First-principles data

Calculations on Ba2SnBi2 (P4/mbm) with r2SCAN yield a near-Fermi-level density of states (DOS, window half-width ≈ 0.4 eV) of 0.448 states/eV per atom.

Calculations on the F_{O} defect (site 3 of 3) in hexagonal Ca₃SiO₅ (P6₃mc) (1 in 20) with PBEsol yield a calculated widest DOS gap near the Fermi level EF of 2.061 eV and a calculated highest occupied to lowest unoccupied eigenvalue gap of 0.244 eV.